Simulation summary

interstitial O near the interface of amorphous Al2O3 on amorphous InGaZn4O7, 0.1 Å into the amorphous Al2O3 from interface 1, bonded to 2 O at charge +2, bonded to 2 Al + 3 Zn at charge -2 by HISS (remark: one site in one model; shallow levels aren't counted; includes a wider rearrangement of the stack; the defect moves or rebonds away from this site) -> energetically favored charge state with the Fermi level at the top of the valence band of amorphous InGaZn₄O₇ 2 e, stable charge state with the Fermi level at the conduction band minimum of a-InGaZn₄O₇ -2 e